{"compound": "rhombohedral Ti2CN", "space_group": "#166", "system": "(10-10)-oriented surface, d_slab = 4.4 Å", "method": "PET-OMAD-S (machine-learned potential)", "surface energy σ [J m⁻²]": 4.1}
{"compound": "tetragonal ZrTi4N5", "space_group": "#87", "method": "DFT (PBE)", "remark": "doubtful: it includes the strain energy of another functional's geometry", "enthalpy of formation [eV atom⁻¹]": -1.7}
{"compound": "monoclinic Zn2SSe", "space_group": "#8", "system": "(010)-oriented surface, d_slab = 3.9 Å", "method": "DFT (PBEsol)", "surface energy σ [J m⁻²]": 0.4}
{"compound": "BaZnAsF", "space_group": "P4/nmm", "system": "(100) surface, 4.2 Å film", "method": "DFT (PBEsol)", "calculated lowest direct bandgap [eV]": 1.055}